Simulation summary

1. trigonal Hf₄Se₄TeS₃ (P3m1): r2SCAN+D3(BJ) ρ 6.862 g/cm³, mean nearest-neighbour distance 2.608 Å, unit cell dimension a 7.458 Å, c-axis lattice parameter 6.298 Å, average bond length from Te to its 3 closest atoms 2.864 Å, average bond length from S to its 3 closest atoms 2.545 Å
2. orthorhombic AgSn₂ (Pnnm): GGA-PBEsol ρ 7.696 g/cm³, mean nearest-neighbour distance 2.727 Å, unit cell dimension a 4.633 Å, lattice parameter b 7.343 Å, c-axis lattice parameter 4.379 Å, average nearest-neighbor distance at the 6-coordinate Ag site 2.782 Å
3. cubic RhSn₂ (Fm-3m): r²SCAN ρ 8.844 g/cm³, mean nearest-neighbour distance 2.748 Å, unit cell dimension a 6.346 Å, average nearest-neighbor distance at the 8-coordinate Rh site 2.748 Å [lab value: RhSn2 (CoGe2 type): density = 9.39 g/cm³ (low-temperature form)]
4. Cd2Zn3O5 (I-4m2): r²SCAN ρ 6.199 g/cm³, mean nearest-neighbour distance 2.022 Å, unit cell dimension a 3.334 Å, c-axis lattice parameter 24.15 Å, average nearest-neighbor distance at the 4-coordinate O site 2.063 Å
5. tetragonal AgCaSbO₄ (I-4): r²SCAN ρ 4.087 g/cm³, mean nearest-neighbour distance 2.006 Å, unit cell dimension a 5.768 Å, average nearest-neighbor distance at the 4-coordinate Ca site 2.244 Å
6. tetragonal Rb₂BaMgSb₂ (P-4m2): r²SCAN ρ 3.748 g/cm³, mean nearest-neighbour distance 3.427 Å, unit cell dimension a 5.414 Å, c-axis lattice parameter 8.706 Å, average nearest-neighbor distance at the 4-coordinate Ba site 3.269 Å
7. cubic Zn₄OTe₃ (P-43m), ε_biax = -1.5% in the (001) plane: r²SCAN ρ 5.918 g/cm³, mean nearest-neighbour distance 2.279 Å, minimum first-shell coordination distance d_min of O 2.069 Å, longest O bond length in the first coordination shell 2.069 Å, out-of-plane strain normal to (001) 1.815 %
8. cubic TaFe₂In (Fm-3m): r²SCAN ρ 12.07 g/cm³, mean nearest-neighbour distance 2.631 Å, unit cell dimension a 6.075 Å, average nearest-neighbor distance at the 8-coordinate Fe site 2.631 Å
9. CdZn2SSe2 (I-4m2): HSE ρ 5.036 g/cm³, mean nearest-neighbour distance 2.455 Å, unit cell dimension a 4.050 Å, c-axis lattice parameter 17.42 Å, average nearest-neighbor distance at the 4-coordinate Cd site 2.630 Å
10. orthorhombic TlLiCu₂Br₄ (I222): HSE ρ 4.596 g/cm³, mean nearest-neighbour distance 2.472 Å, unit cell dimension a 6.828 Å, lattice parameter b 8.087 Å, c-axis lattice parameter 8.612 Å, average nearest-neighbor distance at the 8-coordinate Tl site 3.545 Å
11. La2NiRhGe6 (Amm2): r²SCAN ρ 7.523 g/cm³, mean nearest-neighbour distance 2.547 Å, unit cell dimension a 6.256 Å, lattice parameter b 6.249 Å, c-axis lattice parameter 9.883 Å, average bond length from Rh to its 5 closest atoms 2.448 Å
12. MnFePt2Ni8 (C2/m): r²SCAN ρ 11.38 g/cm³, mean nearest-neighbour distance 2.495 Å, unit cell dimension a 7.272 Å, lattice parameter b 7.297 Å, c-axis lattice parameter 5.639 Å, lattice angle β of the conventional cell 108.8 °
13. Cu2ZnPbS2Se2 (Fmm2): r²SCAN ρ 5.803 g/cm³, mean nearest-neighbour distance 2.373 Å, unit cell dimension a 7.969 Å, lattice parameter b 7.991 Å, c-axis lattice parameter 11.18 Å, average nearest-neighbor distance at the 4-coordinate Pb site 2.669 Å
14. cubic Ni₂P (Fm-3m): r²SCAN ρ 7.001 g/cm³, mean nearest-neighbour distance 2.252 Å, unit cell dimension a 5.202 Å, average nearest-neighbor distance at the 4-coordinate Ni site 2.252 Å [lab value: Ni2P (hexagonal, P-62m): density = 7.33 g/cm³ (theoretical density)]
15. triclinic Ga₃Sb₂As (P-1): r²SCAN ρ 5.417 g/cm³, mean nearest-neighbour distance 2.529 Å, unit cell dimension a 7.329 Å, lattice parameter b 7.329 Å, c-axis lattice parameter 7.365 Å, average bond length from Sb to its 4 closest atoms 2.680 Å
16. BaLaIr2Ge6 (Amm2): GGA-PBEsol ρ 9.059 g/cm³, mean nearest-neighbour distance 2.602 Å, unit cell dimension a 6.308 Å, lattice parameter b 6.304 Å, c-axis lattice parameter 10.11 Å, average nearest-neighbor distance at the 17-coordinate La site 3.382 Å
17. orthorhombic Zr₄W₄Al₃Ga (Amm2): GGA-PBEsol ρ 9.723 g/cm³, mean nearest-neighbour distance 2.726 Å, unit cell dimension a 5.385 Å, lattice parameter b 5.386 Å, c-axis lattice parameter 14.73 Å, average nearest-neighbor distance at the 8-coordinate W site 2.709 Å
18. tetragonal TiRh₂Al (P4/mmm): r²SCAN ρ 8.263 g/cm³, mean nearest-neighbour distance 2.636 Å, unit cell dimension a 3.098 Å, c-axis lattice parameter 5.875 Å, average nearest-neighbor distance at the 14-coordinate Al site 2.810 Å
19. Sr4BrCl7 (Pm): HSE ρ 2.979 g/cm³, mean nearest-neighbour distance 2.948 Å, unit cell dimension a 7.451 Å, lattice parameter b 4.631 Å, c-axis lattice parameter 10.96 Å, lattice angle β of the conventional cell 90.66 °
20. hexagonal Mg₃RuNi₂In₃ (P-62m): r²SCAN ρ 6.856 g/cm³, mean nearest-neighbour distance 2.722 Å, unit cell dimension a 7.518 Å, c-axis lattice parameter 3.146 Å, average nearest-neighbor distance at the 11-coordinate Ru site 2.785 Å
21. cubic K₂NaAs (F-43m): HSE ρ 2.521 g/cm³, mean nearest-neighbour distance 3.352 Å, unit cell dimension a 7.742 Å, average nearest-neighbor distance at the 8-coordinate As site 3.352 Å
22. fluorite-type NiSi₂, uniaxial strain ∥ [110]: +3%: r²SCAN ρ 4.839 g/cm³, mean nearest-neighbour distance 2.327 Å, minimum first-shell coordination distance d_min of Si 2.327 Å, longest Si bond length in the first coordination shell 2.353 Å, mean strain normal to the load axis -1.007 % [lab value: unstrained NiSi2 (cubic, Fm-3m): density = 4.83 g/cm³ (298 K)]
23. orthorhombic Sc₄BiSb₃ (Cmmm): r²SCAN ρ 6.054 g/cm³, mean nearest-neighbour distance 2.944 Å, unit cell dimension a 8.366 Å, lattice parameter b 11.83 Å, c-axis lattice parameter 4.180 Å, average nearest-neighbor distance at the 6-coordinate Bi site 2.983 Å
24. Pb2OFBr (Cmme): HSE ρ 7.821 g/cm³, mean nearest-neighbour distance 2.561 Å, unit cell dimension a 5.836 Å, lattice parameter b 13.11 Å, c-axis lattice parameter 5.875 Å, average bond length from Br to its 20 closest atoms 3.801 Å
25. Zr2Cu3 (P4/nmm): r²SCAN ρ 7.702 g/cm³, mean nearest-neighbour distance 2.665 Å, unit cell dimension a 3.288 Å, mean distance between the Cu site and its first-shell neighbors 2.822 Å
26. tetragonal WSiO₄ (I4₁md): r²SCAN ρ 8.121 g/cm³, mean nearest-neighbour distance 1.787 Å, unit cell dimension a 6.110 Å, c-axis lattice parameter 6.045 Å, average nearest-neighbor distance at the 6-coordinate Si site 1.803 Å
27. tetragonal Pd₅In₇ (I4mm): r²SCAN ρ 9.020 g/cm³, mean nearest-neighbour distance 2.716 Å, unit cell dimension a 8.775 Å, c-axis lattice parameter 6.388 Å, mean distance between the In site and its first-shell neighbors 2.876 Å
28. tetragonal Mo₃Ru₂Cu₃ (P-4m2): r²SCAN ρ 10.33 g/cm³, mean nearest-neighbour distance 2.657 Å, unit cell dimension a 3.832 Å, c-axis lattice parameter 7.449 Å, average nearest-neighbor distance at the 12-coordinate Ru site 2.685 Å
29. trigonal CaCd₇O₈ (P3m1): GGA-PBEsol ρ 6.124 g/cm³, mean nearest-neighbour distance 2.184 Å, unit cell dimension a 7.292 Å, c-axis lattice parameter 5.623 Å, average nearest-neighbor distance at the 4-coordinate Cd site 2.191 Å
30. Zn2Sn2BiP2As (C2): GGA-PBEsol ρ 5.821 g/cm³, mean nearest-neighbour distance 2.467 Å, unit cell dimension a 13.24 Å, lattice parameter b 5.822 Å, c-axis lattice parameter 5.894 Å, lattice angle β of the conventional cell 116.3 °
31. CdCo2P2 (I4/mmm): r²SCAN ρ 7.351 g/cm³, mean nearest-neighbour distance 2.364 Å, unit cell dimension a 3.867 Å, c-axis lattice parameter 8.829 Å, average nearest-neighbor distance at the 16-coordinate Cd site 2.943 Å
32. Ta3Fe3Ni3AlGa2 (Imm2): r²SCAN ρ 11.10 g/cm³, mean nearest-neighbour distance 2.565 Å, unit cell dimension a 4.202 Å, lattice parameter b 12.61 Å, c-axis lattice parameter 5.946 Å, average bond length from Al to its 8 closest atoms 2.561 Å